Computed values

We ran r²SCAN+rVV10 on trigonal WMo3Te2Se2S4 in P3m1, trigonal and found that its average QTAIM charge of W is 1.49 e, its average QTAIM charge of Mo is 0.99 e, its average QTAIM charge of Te is -0.27 e, its average QTAIM charge of Se is -0.53 e and its average QTAIM charge of S is -0.72 e. When orthorhombic MgPtZn in Cmcm, orthorhombic is calculated with DFT-r2SCAN, the average Bader volume of Mg is 6.2 Å3, the average Bader volume of Pt is 29.2 Å3 and the average Bader volume of Zn is 14.3 Å3.